formula  symmetry  system  functional  result
TiRhGe  Pnma  -  r2SCAN  ΔEf -0.82 eV per atom
K3Ge13Si4  Fd-3m  -  r2SCAN  shear elastic modulus 31 GPa; E 77 GPa
Mn3Ti2N5  I4/mmm  neutral N vacancy, N-rich  r2SCAN  ΔEf 0.75 eV
RhIr3Si2(112) slab  P-4m2, tetragonal  -  r2SCAN  γ_surf 2.18 J/m2